When monoclinic Cs₄CuHgAs₂ (C2/m, #12) is calculated with TM (remark: doubtful: it includes the strain energy of another functional's geometry), the formation energy per atom is -0.28 eV per atom. When tetragonal TaRe₂Ga (P4/mmm, #123) is calculated with DFT (PBEsol), the formation energy per atom is -0.04 eV per atom. We ran HSE06 hybrid DFT on triclinic CuCoCl₃I (P1, #1) (remark: doubtful: it includes the strain energy of another functional's geometry) and found that its formation energy per atom is -0.77 eV per atom. When tetragonal Cu₂PtAl₃ (P4/mmm, #123) is calculated with r2SCAN meta-GGA, the formation energy per atom is -0.48 eV per atom. When tetragonal Hf₂Ir₂Zn (P4/mbm, #127) is calculated with SCAN (remark: doubtful: it includes the strain energy of another functional's geometry), the formation energy per atom is -0.78 eV per atom. We ran BEEF-vdW on trigonal Ti₃VSe₃Te₅ (P3m1, #156) (remark: doubtful: it includes the strain energy of another functional's geometry) and found that its formation energy per atom is -0.64 eV per atom. When monoclinic BaTeBr₆ (C2/m, #12) is calculated with AM05 (remark: doubtful: it includes the strain energy of another functional's geometry), the formation energy per atom is -1.08 eV per atom. We ran PET-OMAD-S (machine-learned potential) on monoclinic Cu₃In₂ (C2/m, #12) and found that its formation energy per atom is 0.05 eV per atom. We ran HSE06 hybrid DFT on K3Tl2AuO2Te (P-4m2) and found that its formation energy per atom is -0.77 eV per atom. When hexagonal CoNiPt₂ (P6̄m2, #187) is calculated with MACE-MPA-0 (machine-learned potential), the formation energy per atom is -0.03 eV per atom. We ran DFT (PBEsol) on monoclinic CaTa₂Sb₂O₁₁ (Cm, #8) and found that its formation energy per atom is -2.21 eV per atom. When cubic PuSi₃ (Pm3̄m, #221) is calculated with r2SCAN meta-GGA (remark: not the ground state), the formation energy per atom is -0.27 eV per atom. When tetragonal SrLi₂O₂ (I4₁/amd, #141) is calculated with SevenNet-0+D3(BJ) (machine-learned potential), the formation energy per atom is -2.15 eV per atom. We ran RPA@PBEsol on orthorhombic FeCo₃B₂ (Fmm2, #42) (remark: doubtful: it includes the strain energy of another functional's geometry) and found that its formation energy per atom is -0.19 eV per atom. When orthorhombic CF₄ (Fdd2, #43) is calculated with DFT-LDA (remark: doubtful: it includes the strain energy of another functional's geometry), the formation energy per atom is -2.06 eV per atom. When BaLuTe2F (P4/mmm) is calculated with HSE06 hybrid DFT, the formation energy per atom is -2.43 eV per atom. We ran SevenNet-0 (machine-learned potential) on monoclinic AuGe₄P₂ (C2/m, #12) and found that its formation energy per atom is -0.02 eV per atom. We ran DFT (PBEsol) on trigonal CsKZn₂Sb₂ (P3̄m1, #164) and found that its formation energy per atom is -0.37 eV per atom. We ran PET-MAD-S 1.6 (machine-learned potential) on rhombohedral Sn₂Ge₁₁Si (R3m, #160) and found that its formation energy per atom is 0.06 eV per atom. We ran DFT (PBEsol) on Au2HgSiS2Se2 (Fmm2) and found that its formation energy per atom is -0.16 eV per atom. We ran DFT (PBEsol) on rhombohedral BaAg₄Sb₂ (R3̄m, #166) and found that its formation energy per atom is -0.34 eV per atom. When tetragonal ScBi₂O₄Cl (P4/mmm, #123) is calculated with r2SCAN meta-GGA, the formation energy per atom is -2.16 eV per atom. We ran PET-OMat-S (machine-learned potential) on Hf5AlC2 (P-6m2) and found that its formation energy per atom is -0.61 eV per atom. We ran r²SCAN+rVV10 on Pb4SnSTe4 (I4mm) and found that its formation energy per atom is -0.46 eV per atom. When Co3CuAl4 (P2/m) is calculated with r2SCAN meta-GGA, the formation energy per atom is -0.36 eV per atom. We ran MACE-MPA-0 (machine-learned potential) on monoclinic Cd₃Hg₂ZnTe₆ (Cm, #8) and found that its formation energy per atom is -0.38 eV per atom. When trigonal InSb₄Se₇ (P3̄m1, #164) is calculated with rev-vdW-DF2, the formation energy per atom is -0.29 eV per atom. When eta-Cu₂In (P6₃/mmc, #194) is calculated with vdW-DF-C09 (remark: doubtful: it includes the strain energy of another functional's geometry), the formation energy per atom is 0.10 eV per atom. In experiments on it, the formation enthalpy is -24 kJ/mol (η). When orthorhombic Hf₃NbO₈ (Cmmm, #65) is calculated with DFT (PBEsol) (remark: doubtful: a missing or small moment may come from starting with too little spin, or none), the formation energy per atom is -3.20 eV per atom. We ran PET-OMat-S (machine-learned potential) on rhombohedral TlBiS₂ (R3m, #160) and found that its formation energy per atom is -0.41 eV per atom. When tetragonal Fe₅Si (P4/mmm, #123) is calculated with HSE06 hybrid DFT, the formation energy per atom is -0.07 eV per atom. We ran PET-OMat-S (machine-learned potential) on trigonal SbSeBr (P3m1, #156) (12% unlike-species pairs, P3m1 ordering) (remark: doubtful: it includes the strain energy of another functional's geometry) and found that its formation energy per atom is -0.34 eV per atom.